DFT results

vdW-DF-cx predicts that ZnSiN2 in P-6m2 has a lowest zone-centre optic mode frequency (negative when imaginary) of -242.0 cm⁻¹. PBE+D3 predicts that BC2N in Pmm2 ([010] axis strained uniaxially by +4.5%) has a lowest zone-centre optic mode frequency (negative when imaginary) of 533.2 cm⁻¹ and an orientationally averaged electronic relative permittivity εr,∞ of 6.072. PBEsol predicts that Li6SbBi in R-3m (biaxial ε∥ = +0.5%, (0001) plane) has a lowest zone-centre optic mode frequency (negative when imaginary) of 56.51 cm⁻¹. PBE gives half-Heusler TiNiSi (uniaxial [111] strain of +1.6%, laterally clamped) a lowest zone-centre optic mode frequency (negative when imaginary) of 280.0 cm⁻¹. PET-OMAD-S (machine-learned potential) predicts that Pt4GeSi3 in Cmc21 has a lowest zone-centre optic mode frequency (negative when imaginary) of 11.94 cm⁻¹. PBE predicts that wurtzite AlAs in P63mc (-0.75% uniaxial strain along [1-100]) has a lowest zone-centre optic mode frequency (negative when imaginary) of 70.15 cm⁻¹. PBE gives GeSc2Te4 in I-4m2 a lowest zone-centre optic mode frequency (negative when imaginary) of -29.25 cm⁻¹. r2SCAN predicts that Rh2S3 in R-3c (at a pressure of 6 GPa) has a lowest zone-centre optic mode frequency (negative when imaginary) of 166.1 cm⁻¹.